First-principles data

Task: estimate the r²SCAN result for ZnC2O4 [P21/c].
Answer: mean atomic volume 10.4 Å³/atom

Task: estimate the r²SCAN result for L12 LaPd<sub>3</sub> [Pm-3m] (nonmagnetic calculation).
Answer: density 10.26 g/cm3, cohesion energy 4.88 eV/atom and electronic DOS g(E<sub>F</sub>) 0.23 per eV per atom